1. slab model of the antipolar orthorhombic Pbca Hf0.5Zr0.5O2 (011) surface (free-standing, 8 cation layers), indices based on a 10.0 × 5.2 × 5.1 Å unit cell, layered Hf/Zr ordering, 3 adsorbed H2O per face, 73 Å² surface cell: r2SCAN+rVV10 (remark: not checked against measurements; sensitive to the arrangement of H) effective coordination number in cation layer 7 (counted from the face with the higher vacuum level) 6.9, effective coordination number in cation layer 8 (counted from the face with the higher vacuum level) 5.8